First-principles data

Task: estimate the r²SCAN result for UNi2B2C [I4/mmm].
Answer: density 10.01 g/cm³, energy above competing phases -23 meV/atom, cohesive energy 6.23 eV/atom and states at Fermi level 0.79 per eV per atom

Task: estimate the r²SCAN result for chromium dioxide (CrO2) [Pnma].
Answer: density 4.50 g/cm³, energy above competing phases 71 meV/atom, cohesive energy 5.17 eV/atom and states at Fermi level 0.19 per eV per atom
In the lab, CrO2 (P42/mnm) shows a cohesive energy of 5.16 eV per atom. In the lab, CrO2 (rutile, P42/mnm) shows a density of 4.83 g/cm³.

Q: What does r²SCAN give for iridium pentafluoride (IrF5) [Cmc2_1]?
A: The density is 4.91 g/cm³, the energy above competing phases is 9 meV/atom and the cohesive energy is 3.52 eV/atom.

Q: What does GGA-PBE give for ScNi2Sn [P6_3/mmc]?
A: The density is 7.21 g/cm³, the energy above competing phases is 17 meV/atom, the cohesive energy is 4.73 eV/atom and the states at Fermi level is 0.63 per eV per atom.

Task: estimate the r²SCAN+U result for Rb2MnPdCl6 [P4/mmm].
Answer: density 3.60 g/cm³, energy above competing phases 16 meV/atom and states at Fermi level 0.08 per eV per atom

Q: What does r²SCAN give for KWF7 [R3]?
A: The density is 4.68 g/cm³ and the cohesive energy is 4.67 eV/atom.

Q: What does r²SCAN give for RbLiWO4 [Cc]?
A: The density is 4.25 g/cm³, the energy above competing phases is -10 meV/atom and the cohesive energy is 5.50 eV/atom.

Q: What does r²SCAN+rVV10 give for KH3PO4F [P1]?
A: The density is 2.17 g/cm³ and the cohesive energy is 4.32 eV/atom.